Calculated properties

[harmonic transition-state theory on r²SCAN+rVV10//rev-vdW-DF2] the reaction Ru(chd)(CO)3* → Ru(chd)(CO)2* + CO* on Al-terminated RuAl(100) precovered with 22.3 Ru per nm², 1.61 nm² cell, chd: 1,3-cyclohexadiene (remark: the same calculation in rev-vdW-DF2 missed its lab check on clean surfaces' barriers; the barrier may be too high, as the path starts above the reactants' lowest state; may include the slab's own magnetism; the search may have missed a lower arrangement of the layer; may be too fast, as any rise to the separated fragments isn't counted): log10 of the reaction probability per collision from the gas (300 °C) = 0.0
[PBEsol ΔSCF on r²SCAN+rVV10 geometries] hydroxyl-covered monoclinic HfO₂(-111) with OH densities of 2.3 nm⁻² (terminal) and 2.3 nm⁻² (bridging), C atom (bonded to 2 H, N and C) of intact adsorbed HNEtMe, at a coverage of 0.76/nm² (remark: its lab check passed, but had no case like this): core-level C 1s binding energy (from the vacuum level of the adsorbate-free surface, calibrated to one measured line) = 290.84 eV
[PBEsol + Kubo-Greenwood] Co₂₀Si₈₀ (amorphous), melt-quench structure, FM start, frozen ions, spin-up and spin-down conductivities added (remark: this method missed its lab check on glasses; spin mixing could raise it; such Si-rich glasses come out far too low; not fully relaxed; a learned potential made the glass): residual resistivity = 196 μΩ cm
[r²SCAN+rVV10] initially bare GaAs(110), after adsorbing 3.0 H per nm², 1.35 nm² cell (remark: this method missed its lab check on level shifts): highest occupied level of the slab's upper half (relative to vacuum) = -5.10 eV, lowest unoccupied level of the slab's upper half (relative to vacuum) = -3.91 eV